alpha-Al2O3 [R-3c], Cl on O's site next to N on O's site, in its lowest form at each charge; DFT-HSE06 (remark: the supercell may bias an open shell's anisotropy; not checked against measurements); ∂E^f/∂ε_biax, (001) plane, tensile ε > 0, q = +1, E_F = VBM: -262 meV/%; strain sensitivity of the defect formation energy under [100] uniaxial tensile stress, signed minimum over orientations (q = +1, Fermi level at VBM): -100 meV/%; strain coefficient of the formation energy (tension positive) for uniaxial loading along [100] with free lateral relaxation, most positive over orientations, charge +1, Fermi level at E_V: -76 meV/%